Simulation summary

According to DFT-PBEsol, a neutral Mo vacancy in Ni2Mo3O8 (P63mc) (26-atom cell, from the pure elements) has a formation energy of 3.85 eV. According to MS0, the neutral Ti vacancy (12-fold site) in Ti$_4$Co$_7$Ge$_3$Si$_3$ (R3m) (34-site supercell, all Δμ = 0 relative to the elemental phases) (remark: doubtful: it includes the strain energy of another functional's geometry) has a formation energy of 3.00 eV. According to DFT-r2SCAN, neutral H in an interstitial position in ZrTa$_2$Ir$_9$ (P4/mmm) (24-site supercell, all Δμ = 0 relative to the elemental phases) has a formation energy of 0.39 eV. At the DFT (LDA) level, the neutral Sn vacancy (site 2 of 2) in GeSiCSn (Pm) (32-site supercell, all Δμ = 0 relative to the elemental phases) (remark: doubtful: it includes the strain energy of another functional's geometry) shows a formation energy of 0.87 eV.